Simulation summary

r2SCAN shifted to the HSE06 gap gives HgB12H12 (C2/c, no. 15) a direct absorption onset at α = 1 μm⁻¹ of 3.61 eV, a computed absorption threshold measured from the band-gap energy of 0.04 eV, a direct absorption onset at α = 10 μm⁻¹ of 4.05 eV, an α_dir(589 nm) of 0.00 per μm and a η_max of an ideal 0.5 μm thick solar cell (direct transitions only) of 0.9 %. r2SCAN shifted to the HSE06 gap gives MgGaO(BO3) (Pnma) a direct absorption onset at α = 1 μm⁻¹ of 5.44 eV, a computed absorption threshold measured from the band-gap energy of 0.15 eV, a direct absorption onset at α = 10 μm⁻¹ of 7.08 eV, an α_dir(589 nm) of 0.00 per μm and a η_max of an ideal 0.5 μm thick solar cell (direct transitions only) of 0.0 %. r2SCAN shifted to the HSE06 gap predicts that NpMg3O6 (R-3, no. 148) has a direct absorption onset at α = 1 μm⁻¹ of 4.99 eV, a computed absorption threshold measured from the band-gap energy of 0.84 eV, a direct absorption onset at α = 10 μm⁻¹ of 5.18 eV, an α_dir(589 nm) of 0.00 per μm and a η_max of an ideal 0.5 μm thick solar cell (direct transitions only) of 0.0 %. r2SCAN+rVV10 shifted to the HSE06 gap predicts that C15H22N2 (P21, no. 4) has a direct absorption onset at α = 1 μm⁻¹ of 3.66 eV, a computed absorption threshold measured from the band-gap energy of 0.02 eV, a direct absorption onset at α = 10 μm⁻¹ of 3.74 eV, an α_dir(589 nm) of 0.00 per μm and a η_max of an ideal 0.5 μm thick solar cell (direct transitions only) of 0.6 %. r2SCAN+rVV10 shifted to the HSE06 gap predicts that BPS4 (P222) has a direct absorption onset at α = 1 μm⁻¹ of 3.61 eV, a computed absorption threshold measured from the band-gap energy of 0.20 eV, a direct absorption onset at α = 10 μm⁻¹ of 4.22 eV, an α_dir(589 nm) of 0.00 per μm and a η_max of an ideal 0.5 μm thick solar cell (direct transitions only) of 0.8 %. r2SCAN shifted to the HSE06 gap gives PaFrF6 (R-3, no. 148) a direct absorption onset at α = 1 μm⁻¹ of 6.93 eV, a computed absorption threshold measured from the band-gap energy of 0.30 eV, a direct absorption onset at α = 10 μm⁻¹ of 7.82 eV, an α_dir(589 nm) of 0.00 per μm and a η_max of an ideal 0.5 μm thick solar cell (direct transitions only) of 0.0 %. r2SCAN+U shifted to the HSE06 gap gives VMnMg14O16 (P4/mmm, no. 123) a direct absorption onset at α = 1 μm⁻¹ of 4.23 eV, a computed absorption threshold measured from the band-gap energy of 1.15 eV, a direct absorption onset at α = 10 μm⁻¹ of 5.15 eV, an α_dir(589 nm) of 0.00 per μm and a η_max of an ideal 0.5 μm thick solar cell (direct transitions only) of 0.1 %. r2SCAN+rVV10 shifted to the HSE06 gap predicts that BaSrPb2Br8 (Pmmm) has a direct absorption onset at α = 1 μm⁻¹ of 3.76 eV, a computed absorption threshold measured from the band-gap energy of 0.23 eV, a direct absorption onset at α = 10 μm⁻¹ of 4.62 eV, an α_dir(589 nm) of 0.00 per μm and a η_max of an ideal 0.5 μm thick solar cell (direct transitions only) of 0.4 %. r2SCAN+rVV10 shifted to the HSE06 gap predicts that MgSrSe2 (R-3m, no. 166) has a direct absorption onset at α = 1 μm⁻¹ of 3.43 eV, a computed absorption threshold measured from the band-gap energy of 0.25 eV, a direct absorption onset at α = 10 μm⁻¹ of 3.99 eV, an α_dir(589 nm) of 0.00 per μm and a η_max of an ideal 0.5 μm thick solar cell (direct transitions only) of 1.7 %. r2SCAN shifted to the HSE06 gap gives Zn2BaK2O4 (C2/m, no. 12) a direct absorption onset at α = 1 μm⁻¹ of 3.57 eV, a computed absorption threshold measured from the band-gap energy of 0.21 eV, a direct absorption onset at α = 10 μm⁻¹ of 4.62 eV, an α_dir(589 nm) of 0.00 per μm and a η_max of an ideal 0.5 μm thick solar cell (direct transitions only) of 1.0 %. r2SCAN shifted to the HSE06 gap+SOC predicts that GaPbKF6 (P312, no. 149) has a direct absorption onset at α = 1 μm⁻¹ of 5.69 eV, a computed absorption threshold measured from the band-gap energy of 0.29 eV, a direct absorption onset at α = 10 μm⁻¹ of 5.69 eV, an α_dir(589 nm) of 0.00 per μm and a η_max of an ideal 0.5 μm thick solar cell (direct transitions only) of 0.0 %. r2SCAN+rVV10 shifted to the HSE06 gap gives PaYPb2S6 (R3, no. 146) a direct absorption onset at α = 1 μm⁻¹ of 2.93 eV, a computed absorption threshold measured from the band-gap energy of 0.28 eV, a direct absorption onset at α = 10 μm⁻¹ of 3.16 eV, an α_dir(589 nm) of 0.00 per μm and a η_max of an ideal 0.5 μm thick solar cell (direct transitions only) of 4.9 %. r2SCAN+rVV10 shifted to the HSE06 gap gives C13H9N3O5 (P21) a direct absorption onset at α = 1 μm⁻¹ of 3.06 eV, a computed absorption threshold measured from the band-gap energy of 0.09 eV, a direct absorption onset at α = 10 μm⁻¹ of 3.22 eV, an α_dir(589 nm) of 0.00 per μm and a η_max of an ideal 0.5 μm thick solar cell (direct transitions only) of 3.7 %. r2SCAN shifted to the HSE06 gap gives NaLi2MnH6 (R3) a direct absorption onset at α = 1 μm⁻¹ of 2.77 eV, a computed absorption threshold measured from the band-gap energy of 0.19 eV, a direct absorption onset at α = 10 μm⁻¹ of 2.85 eV, an α_dir(589 nm) of 0.00 per μm and a η_max of an ideal 0.5 μm thick solar cell (direct transitions only) of 6.3 %. r2SCAN shifted to the HSE06 gap gives tetragonal NbDyO4 (remark: 4f levels left out) a direct absorption onset at α = 1 μm⁻¹ of 5.64 eV, a computed absorption threshold measured from the band-gap energy of 0.18 eV, a direct absorption onset at α = 10 μm⁻¹ of 5.81 eV, an α_dir(589 nm) of 0.00 per μm and a η_max of an ideal 0.5 μm thick solar cell (direct transitions only) of 0.0 %. r2SCAN+U shifted to the HSE06 gap predicts that Sr6YCrB6O18 (R-3, no. 148) has a direct absorption onset at α = 1 μm⁻¹ of 5.89 eV, a computed absorption threshold measured from the band-gap energy of 0.52 eV, a direct absorption onset at α = 10 μm⁻¹ of 5.98 eV, an α_dir(589 nm) of 0.00 per μm and a η_max of an ideal 0.5 μm thick solar cell (direct transitions only) of 0.0 %. r2SCAN+rVV10 shifted to the HSE06 gap predicts that PtMgF6 (C2/m, no. 12) has a direct absorption onset at α = 1 μm⁻¹ of 4.88 eV, a computed absorption threshold measured from the band-gap energy of 0.27 eV, a direct absorption onset at α = 10 μm⁻¹ of 7.03 eV, an α_dir(589 nm) of 0.00 per μm and a η_max of an ideal 0.5 μm thick solar cell (direct transitions only) of 0.0 %. r2SCAN shifted to the HSE06 gap gives Mg2CdZnO4 (I-42m) a direct absorption onset at α = 1 μm⁻¹ of 3.00 eV, a computed absorption threshold measured from the band-gap energy of 0.01 eV, a direct absorption onset at α = 10 μm⁻¹ of 3.77 eV, an α_dir(589 nm) of 0.00 per μm and a η_max of an ideal 0.5 μm thick solar cell (direct transitions only) of 4.5 %. r2SCAN shifted to the HSE06 gap gives Cr2GdNaO8 (I-4m2, no. 119) a direct absorption onset at α = 1 μm⁻¹ of 3.71 eV, a computed absorption threshold measured from the band-gap energy of 0.20 eV, a direct absorption onset at α = 10 μm⁻¹ of 4.14 eV, an α_dir(589 nm) of 0.00 per μm and a η_max of an ideal 0.5 μm thick solar cell (direct transitions only) of 0.5 %. r2SCAN shifted to the HSE06 gap+SOC gives KHgC2N2I (Cmcm, no. 63) a direct absorption onset at α = 1 μm⁻¹ of 3.42 eV, a computed absorption threshold measured from the band-gap energy of 0.15 eV, a direct absorption onset at α = 10 μm⁻¹ of 3.80 eV, an α_dir(589 nm) of 0.00 per μm and a η_max of an ideal 0.5 μm thick solar cell (direct transitions only) of 1.5 %. r2SCAN+U shifted to the HSE06 gap predicts that Co19Zn5O32 (R3m, no. 160) has a direct absorption onset at α = 1 μm⁻¹ of 3.54 eV, a computed absorption threshold measured from the band-gap energy of 0.06 eV, a direct absorption onset at α = 10 μm⁻¹ of 3.73 eV, an α_dir(589 nm) of 0.00 per μm and a η_max of an ideal 0.5 μm thick solar cell (direct transitions only) of 1.1 %. r2SCAN+U shifted to the HSE06 gap gives V2CrCsO7 (P2/c, no. 13) a direct absorption onset at α = 1 μm⁻¹ of 3.39 eV, a computed absorption threshold measured from the band-gap energy of 0.26 eV, a direct absorption onset at α = 10 μm⁻¹ of 3.50 eV, an α_dir(589 nm) of 0.00 per μm and a η_max of an ideal 0.5 μm thick solar cell (direct transitions only) of 1.7 %. r2SCAN shifted to the HSE06 gap gives Sn3Sr2BaO9 (C2, no. 5) a direct absorption onset at α = 1 μm⁻¹ of 3.66 eV, a computed absorption threshold measured from the band-gap energy of 0.49 eV, a direct absorption onset at α = 10 μm⁻¹ of 4.57 eV, an α_dir(589 nm) of 0.00 per μm and a η_max of an ideal 0.5 μm thick solar cell (direct transitions only) of 0.7 %. r2SCAN+rVV10 shifted to the HSE06 gap predicts that Pb2Cs2Br5F (Amm2, no. 38) has a direct absorption onset at α = 1 μm⁻¹ of 2.80 eV, a computed absorption threshold measured from the band-gap energy of 0.07 eV, a direct absorption onset at α = 10 μm⁻¹ of 3.17 eV, an α_dir(589 nm) of 0.00 per μm and a η_max of an ideal 0.5 μm thick solar cell (direct transitions only) of 6.8 %.